Calculated properties

## AgCrGe2O6 (C2/c)
r²SCAN results
net magnetic moment: 0.30 μB per atom

## MgCuO2 (Pm)
GGA-PBE results
net magnetic moment: 0.17 μB per atom

## rhodochrosite (manganous carbonate) (R-3c), biaxial ε∥ = -0.5%, (10-10) plane
r²SCAN results
net magnetic moment: 0.00 μB per atom

## Ca2CuFeO4 (P4/mmm), biaxial ε∥ = +3.6%, (001) plane
GGA-PBEsol results
net magnetic moment: 0.43 μB per atom

## Ba3V2O7 (I4/mmm)
GGA-PBE results
net magnetic moment: 0.16 μB per atom

## VSe2, sheet, +1.6% biaxial strain in its plane
GGA-PBEsol results
remark: not the ground state
net magnetic moment: 0.14 μB per atom

## manganese monotelluride (MnTe) (Fm-3m), +1.5% equibiaxial strain in (111), other strain components zero
GGA-PBEsol results
remark: not the ground state
net magnetic moment: 2.16 μB per atom

## WCo4Ni3 (P-4m2)
GGA-PBE results
net magnetic moment: 0.69 μB per atom